r²SCAN gives TaAl2KO6 (space group C2/m) a volume of 10.9 Å³ per atom.